At the r2SCAN+rVV10 level, the reaction Al(CH3)3(g) → Al(CH3)2* + CH3* (dissociative adsorption) at two bonded surface atoms (bare Si and bare Si) on otherwise hydrogen-terminated Si(110) surface (periodic surface cell, 1.25 nm²) (remark: the saddle may be that of another motion) shows a R(Al-Si) in the transition-state geometry, new bond of 2.67 Å, a R(C-Si) in the transition-state geometry, new bond of 2.97 Å, a d(Al–C) at the TS (bond cleaved) of 2.02 Å and a lower bound on the size of the imaginary frequency along the reaction coordinate at the TS of 55 1/cm.